Calculated properties

Within PBEsol ΔSCF on r²SCAN+rVV10 geometries, a C atom (in C12H33HfN4; bonded to 3 H and N; 1.6 Å above the adsorbate-free surface's top heavy atom; one of 2 alike) of reacted Hf(NEtMe)4 (turned into C12H33HfN4 (with H from the slab, on O)) on (0001) surface of α-quartz (SiO2) with 9.7 geminal silanol groups per nm² (0.70 nm⁻² coverage) (remark: not checked against measurements; other products may be lower) is found to have a C 1s BE shift with respect to C attached to 3 H and one N in gas-phase tetrakis(ethylmethylamino)hafnium of -0.61 eV.
Within RPBE ΔSCF on r²SCAN+rVV10 geometries, a C atom (bonded to H and 2 C) of intact adsorbed hexafluoroacetylacetone (enol) on bare TiN(100) (coverage 0.86 per nm²) (remark: not checked against measurements; at best metastable, as a reacted form is lower) is found to have a core-level C 1s binding-energy shift (relative to C bonded to H and 2 C in gaseous Hhfac, after adding the adsorbate-free surface's work function) of -4.20 eV.
Within r²SCAN ΔSCF on r²SCAN+rVV10 geometries, a C atom (in C2H6Ga; bonded to 3 H and Ga; C-Ga 1.96 Å) of reacted GaMe3 (split into C2H6Ga (on O) and CH3 (on Ga)) on bare a-InGaZnO4 (0.86 nm⁻² coverage) (remark: not checked against measurements; one small patch, and a learned potential made the glass; other products may be lower) is found to have a C 1s CLS (ref.: C bonded to 3 H and Ga in GaMe3 gas) of -0.07 eV, an initial-state part of the C 1s shift (relative to C bonded to 3 H and Ga in gaseous GaMe3) of 1.06 eV and a final-state (screening) part of the C 1s shift (relative to C bonded to 3 H and Ga in gaseous GaMe3) of -1.13 eV.
Within PBEsol ΔSCF on r²SCAN+rVV10 geometries, a C atom (bonded to 3 H and C; one of 4 alike) of intact adsorbed Si(OEt)4 on bare NiAl(110) (coverage 1.08 per nm²) (remark: not checked against measurements; partly dissociated, with a bond stretched by over 18%; the hole is probably overscreened in this small cell) is found to have a core-level C 1s binding-energy shift (relative to C bonded to 3 H and C in gaseous Si(OEt)4, after adding the adsorbate-free surface's work function) of -0.62 eV.